crystal, symmetry, system, functional, remark, result, measured
tetragonal TiNi6Si, P4/mmm, -, "Meep, on r2SCAN", -, extinction ratio of the wire-grid polariser at a wavelength of 193 nm 16.8 dB; wire-grid transmission for the passed polarisation at 193 nm 28 %, -
orthorhombic Ti5Nb3, Pmm2, -, r2SCAN, -, density 6.08 g cm⁻³; energy relative to competing phases 54 meV/atom; atomization energy per atom 5.29 eV/atom; total DOS at the Fermi energy 1.14 per eV per atom, -
cubic BaW4O12, Im-3m, temperature: 300, HSE06, "without scattering by electrons; metallic, and in good metals electrons carry most of the heat; the lattice part leaves out scattering by electrons, so may be too high", "lattice thermal conductivity (LTC) along the highest-LTC direction, HSE06-BTE, 300 K 16.82 W/mK; average isotopically pure lattice thermal conductivity at 300 K (BTE, HSE06) 16.90 W/mK; lattice contribution to the a-axis thermal conductivity at 300 K (HSE06 + BTE) 16.82 W/mK; κL along b at 300 K (BTE, HSE06) 16.82 W/mK; c-axis lattice thermal conductivity at 300 K from the Boltzmann transport equation with HSE06 16.82 W/mK", -
β-MnS, -, -, r2SCAN+rVV10, -, maximum local magnetic moment 4.09 μ_B; magnetization 0.00 T; E(lowest non-FM order) − E(FM) -210 meV per magnetic atom, "ordered moment = 5 μB (β, for Mn, 4.7 K)"
NdMgNi4, F-43m, -, r2SCAN, 4f moments left out, magnetic moment 0.11 μB per atom, -
monoclinic Pr6P5, C2/m, -, r2SCAN, 4f moments left out; the magnetic order is undecided, maximum local magnetic moment 0.03 μ_B; magnetization 0.04 T; magnitude of the spin polarisation of the Fermi-level density of states 22 %, -
AuSn5As4, I4/mmm, -, r2SCAN+rVV10, -, density 7.78 g cm⁻³; energy relative to competing phases 18 meV/atom; atomization energy per atom 3.42 eV/atom; total DOS at the Fermi energy 0.41 per eV per atom, -
tetragonal HoFe2Si2, I4/mmm, -, r2SCAN, 4f moments left out, magnetic moment 1.00 μB per atom, -
YMoB4, Pbam, -, HSE06, -, calculated minimum vertical gap between the valence and conduction bands 0.64 eV, band gap = 0.28 eV (resistivity vs temperature)
Ag2NiGeO4, P2/m, -, HSE06, with a line 98% as strong at 581 cm⁻¹, "ν (strongest IR line, HSE06) 369 cm^-1", -
trigonal Sc3CuGa2, P-3m1, -, r2SCAN, -, magnetic moment 0.00 μB per atom, -
tetragonal BeSnP2, I-42d, temperature: 300, r2SCAN+rVV10, -, lattice contribution to the c-axis thermal conductivity at 300 K from Boltzmann transport theory at the r2SCAN level 32.55 W/mK, -
tetragonal KTlCl4, I41/a, -, r2SCAN+rVV10, -, E_f -1.42 eV/atom, -
chalcopyrite CdSiAs2, I-42d, -, r2SCAN+rVV10, -, "r2SCAN-BTE κl ∥ a at 300 K 7.70 W/mK; lattice thermal conductivity along the b axis at 300 K (BTE, r2SCAN) 7.70 W/mK; lattice contribution to the c-axis thermal conductivity at 300 K from Boltzmann transport theory at the r2SCAN level 6.88 W/mK; κ-weighted median phonon MFP (r2SCAN, BTE, 300 K) 198.7 nm; isotope-pure κph at T = 300 K, averaged over directions (BTE, r2SCAN) 7.53 W/mK; four-phonon contribution to the total scattering rate of heat-carrying phonons at 300 K (dispersion-corrected r2SCAN) 15.4 %", -
Hf2Se, P63/mmc, -, r2SCAN+rVV10, -, magnetic moment 0.00 μB per atom, -
HgIn2O4, Fd-3m, -, r2SCAN, -, calculated band gap 0.68 eV, -